Simulation summary

r2SCAN predicts that interstitial Ag in Cd30SnSe21S11 (Cm) (remark: may include the filling of a band) has an Ag–host binding energy for a single guest atom of 0.22 eV.
SCAN gives an interstitial silver atom in TlBa2F7 (R-3, No. 148) (remark: may include the filling of a band) an Ag–host binding energy for a single guest atom of 0.09 eV.
r2SCAN gives interstitial Ag in AlMo(PO4)3 (P21/c) an Ag–host binding energy for a single guest atom of -0.47 eV, a relaxation volume of one Ag interstitial of 9.8 Å3 and an Ag-induced change in net cell magnetic moment (one atom added) of 1 μ_B.